Simulation summary

[DFT-r2SCAN] lithium strontium technetium oxide (LiSr2TcO6) (space group I4/m): calculated bandgap = 1.39 eV
[full matrix elements in PBEsol, on HSE06's bands] zinc-blende BP (space group F-43m), carriers: holes: hole mobility calculated with full matrix elements = 1100 cm²/Vs
[DFT-r2SCAN] HfZr intermetallic (space group Pnma): density ρ = 9.76 g/cc, E_hull (compound itself excluded from the hull) = 32 meV/atom, cohesive energy = 6.02 eV atom⁻¹, N(EF) = 0.71 per eV per atom
[DFT-r2SCAN] Li2SbO5P (space group P4/ncc): total magnetic moment per atom = 0.00 Bohr magnetons per atom
[the Bethe-Salpeter equation (on r2SCAN's bands)] CsClO4 (space group Pnma), gap: G0W0: S1 exciton binding energy (BSE) = 2.405 eV, energy spacing from the lowest singlet exciton (S1) to the first nondark one = 493 meV, singlet–triplet energy gap ΔEST = 606.8 meV
[DFT-PBEsol] Sc2NiZn (space group Fm-3m): ρ(300 K) = 28.3 uOhm cm
[DFT-r2SCAN] SnPb3SiS7 (space group P6_3): density ρ = 5.52 g/cc, E_hull (compound itself excluded from the hull) = 29 meV/atom, cohesive energy = 3.74 eV atom⁻¹
[r2SCAN+rVV10 with independent particles and HSE06's gap, at long wavelengths] SnBaTeS (space group P4mm): long-wavelength birefringence in the independent-particle approximation = 1.813, zero-frequency IPA refractive index n(0) = 3.92
[r2SCAN, fully quasi-harmonic] TaOsSb (space group F-43m): r2SCAN full-QHA average linear CTE at room temperature = 5.4 ppm/°C
[DFT-HSE06] Sr3Ge2O4Te3 (space group R3m): calculated bandgap = 2.31 eV
[r2SCAN+rVV10] Na5S2Br (space group P3m1): total magnetic moment per atom = 0.00 Bohr magnetons per atom
[DFT-PBEsol] SrMg2In2 (space group I4/mmm): formation enthalpy = -0.31 eV atom⁻¹